the (10-10) BaIrSbO6 surface (space group P312, #149) (terminated by a half-occupied layer of BaO2, with Ir beneath, from the bulk band edges) was studied in DFT-HSE06, where its electron affinity (EA) equals 3.83 eV.
the (101) In2GeTe surface (space group I-42d, #122) (terminated by a half-occupied layer of In, with Te beneath, from the bulk band edges) was studied in r²SCAN+rVV10, where its electron affinity (EA) equals 4.53 eV.
Within DFT-r2SCAN, the (10-10) stillwellite-type barium borophosphate surface (terminated by a half-occupied layer of O, with a half-occupied layer of O and BaP beneath, from the bulk band edges) is found to have an electron affinity (EA) of 0.77 eV.
Within DFT-HSE06, the (001) ordered CaSe0.8S0.2 surface (space group Immm, #71) (terminated by a half-occupied layer of CaSe, with CaSe, CaSe and CaSe beneath, from the bulk band edges) is found to have an electron affinity (EA) of 2.31 eV.